First-principles data

1. ordered Hf0.5Ti0.5I4 [P2]: LDA formation energy -1.20 eV per atom